Calculated properties

Compound	Space group	Method	low-frequency dielectric constant
TiLa2O5	Pnma	DFT-HSE06	26.1